Calculated properties

C4H11NO2S (Pmn21, No. 31), +3.38% shear strain between [100] and [001]; HISS; theoretical smallest direct gap: 8.880 eV; hole mass (harmonic mean over directions): 1.448 m_e
Co2PtPd (P4/mmm, No. 123), +1% uniaxial strain along [001], other dimensions held; HSE06; theoretical band gap: 0.00 eV
Sn2Te2Se (Cmc21, No. 36); SG4; density of states within about 0.2 eV of the Fermi level: 0.478 states/eV per atom
scheelite-type CaMoO4 (I41/a, No. 88); SCAN (remark: doubtful); hole mass (harmonic mean over directions): 2.128 m_e
CaPdP (Pmc21, No. 26); PET-OMat-S (machine-learned potential); formation energy: -1.01 eV/atom
MgZn4STe4 (I-4m2), +1.5% uniaxial strain along [110]; LDA; electron effective mass: 0.10 m_e
ZrHfSi (I4/mmm); r2SCAN; formation energy: -0.69 eV/atom
cubic perovskite LaGaO3; rSCAN; theoretical band gap: 3.85 eV [lab value: LaGaO3 (orthorhombic perovskite, Pnma): band gap 4.4 eV]
Cr3NbHf2N6 (P3m1); PET-OMat-S (machine-learned potential); lowest optical phonon at the zone centre (negative if imaginary): 59.58 cm⁻¹
Mn3PtNi2 (Pmma, No. 51); TM; magnetic moment: 2.18 μB/atom
HfVSb (I4/mmm, No. 139); MS0; volume: 18.8 Å³/atom
Sc4SiGeTe2 (P2/m, No. 10); SCAN; theoretical band gap: 0.00 eV
NaCuMnSe2 (Cm, No. 8), -1.6% biaxial strain in the (001) plane; MACE-MPA-0 (machine-learned potential); energy relative to the unstrained cell: 2.735 meV/atom; mean in-plane stress, positive in tension: -1.296 GPa
SrCa3Ir2Ag2N2 (Pmna, No. 53); HSE06 (remark: doubtful: it includes the strain energy of another functional's geometry); energy relative to the Fmmm order: -4.047 meV/atom
TiW3 (Immm); MS0; density of states within about 0.2 eV of the Fermi level: 0.718 states/eV per atom; mean Fermi velocity: 4.507 10⁵ m/s
B5PAs3Sb (R3m, No. 160), -1% biaxial strain in the (0001) plane; r2SCAN; electron effective mass: 0.30 m_e